Calculated properties

LiPd2Tl (I4/mmm), (101) surface, ending in half a plane of Li over Pd | r2SCAN meta-GGA | surface formation energy 1.03 J m-2
CdZnTeSe (R3m), (11-20) surface, ending in CdZnTeSe over CdZnTeSe | r2SCAN+rVV10 | surface formation energy 0.45 J m-2
AgTaO3 (P4/mbm), (100) surface, ending in O over AgTaO | r2SCAN meta-GGA | surface formation energy 1.08 J m-2
YRu2Ge2 (I4/mmm), (101) surface, ending in Ge over Ru | r2SCAN meta-GGA | surface formation energy 1.97 J m-2
Zr3Al2O (P4132), (110) slab, top layer 2 Zr, then 2 Al | r2SCAN meta-GGA | surface formation energy 1.86 J m-2
Y3GaS (Cmcm), (100) slab, top layer Y3GaS, then Y3GaS | r2SCAN+rVV10 | surface formation energy 1.38 J m-2
ZnGa4As4S (R3m), (11-20) slab, top layer ZnGa4As4S, then ZnGa4As4S | r2SCAN meta-GGA | surface formation energy 0.67 J m-2
Ca6ZrSe8 (Fm-3m), (110) slab, top layer half a layer of Se, then half a layer of Ca, half a layer of Se and Ca2ZrSe4 | r2SCAN+rVV10 | surface formation energy 0.81 J m-2
TiVO4 (C2/m), (001) slab, top layer O, then VO | r2SCAN+U | surface formation energy 0.82 J m-2
SrTi(BO3)2 (R-3), (10-14) slab, top layer O, then O and B | r2SCAN meta-GGA | surface formation energy 0.73 J m-2
Ca3MgTe4 (P4/mmm), (110) slab, top layer Ca3MgTe4, then Ca3MgTe4 | r2SCAN+rVV10 | surface formation energy 0.41 J m-2
B19 TiAu, (100) slab, top layer TiAu, then TiAu | r2SCAN meta-GGA | surface formation energy 1.66 J m-2
MgZn3O4 (Pmn21), (110) slab, top layer ZnO, then ZnO, ZnO and MgO | r2SCAN meta-GGA | surface formation energy 1.19 J m-2
NiRh3Ga2 (P-3m1), (10-10) surface, ending in half a plane of NiRh over RhGa | r2SCAN meta-GGA | surface formation energy 2.10 J m-2
TeSe (I4/mmm), (110) slab, top layer TeSe, then TeSe | r2SCAN+rVV10 | surface formation energy 0.32 J m-2
Sc2RuIn (P4/mmm), (100) slab, top layer half a layer of Sc, then RuIn | r2SCAN meta-GGA | surface formation energy 1.88 J m-2
PrRuSn (Pnma), (100) slab, top layer Pr, then Ru | r2SCAN meta-GGA | surface formation energy 1.28 J m-2
K2CuF4 (Cmce), (001) slab, top layer F, then K2CuF2 | r2SCAN meta-GGA | surface formation energy 0.31 J m-2
Mg (Im-3m), (110) surface, ending in Mg over Mg | r2SCAN meta-GGA | surface formation energy 0.65 J m-2 [observed: Mg (P63/mmc): mean surface energy 0.79 J/m²]
BaH2TeO2F4 (Pmn21), (110) slab, top layer half a layer of H2F2, then F | r2SCAN meta-GGA | surface formation energy 0.36 J m-2
cubic spinel CuIn5S8, (110) slab, top layer half a layer of In2S4, then CuIn3S4 | r2SCAN meta-GGA | surface formation energy 0.45 J m-2
thortveitite-type Mg2P2O7, (010) slab, top layer Mg, then 2 O | r2SCAN meta-GGA | surface formation energy 1.03 J m-2
C15 LaRu2, (111) slab, top layer half a layer of Ru, then La | r2SCAN meta-GGA | surface formation energy 1.24 J m-2
AgSbSO2F6 (P21/c), (010) surface, ending in O (out of SO) over F, F, O, S (out of SO) and 2 F | r2SCAN meta-GGA | surface formation energy 0.14 J m-2
Pr4N2Te3 (Pnma), (011) slab, top layer Te, then Pr | r2SCAN+rVV10 | surface formation energy 0.88 J m-2
Y2NiAs2 (P63/mmc), (10-14) slab, top layer As, then Y | r2SCAN meta-GGA | surface formation energy 1.19 J m-2
C15 YIr2 (Fd-3m), (111) surface, ending in half a plane of Ir over Y | r2SCAN meta-GGA | surface formation energy 2.16 J m-2
La3BCCl3 (P21/m), (100) slab, top layer Cl, then Cl and La | r2SCAN meta-GGA | surface formation energy 0.30 J m-2
Tb5Si3B (P63/mcm), (0001) slab, top layer half a layer of Tb2B, then Tb3Si3 | r2SCAN meta-GGA | surface formation energy 1.03 J m-2
MgMnRh4Ga2 (P4/mmm), (101) surface, ending in half a plane of MgMn over 2 Rh | r2SCAN meta-GGA | surface formation energy 2.21 J m-2
BiCrO3 (Pnma), (100) slab, top layer 2 O, then Bi | r2SCAN+U | surface formation energy 1.18 J m-2
CaLaCuSe2S (Cmcm), (001) slab, top layer half a layer of CaCuS, then Se | r2SCAN meta-GGA | surface formation energy 0.57 J m-2